Calculated properties

We ran a hydrogen-like model (on r2SCAN's band mass) on interstitial Zn in Cu2HgSnSe2S2 (C2) (remark: a hydrogen-like estimate) and found that its donor level below the CBM is 0.00 eV and its min(ET − EV, EC − ET) for the deepest defect level is 0.02 eV.
When the point defect Li_i in pyrochlore lanthanum hafnate is calculated with r2SCAN, against HSE06's band edges, the donor level below the CBM is 1.06 eV, the acceptor level position above Ev is 4.92 eV and the min(ET − EV, EC − ET) for the deepest defect level is 1.06 eV.
We ran r2SCAN, against HSE06's band edges on the point defect Pt_Ga in monoclinic calcium gallate and found that its donor level below the CBM is 2.27 eV, its acceptor level position above Ev is 3.33 eV and its min(ET − EV, EC − ET) for the deepest defect level is 2.27 eV.
We ran a hydrogen-like model (on r2SCAN+rVV10's band mass) on the point defect Al_i in chalcopyrite CdSnSb2 (remark: a hydrogen-like estimate) and found that its donor level below the CBM is 0.00 eV and its min(ET − EV, EC − ET) for the deepest defect level is 0.00 eV.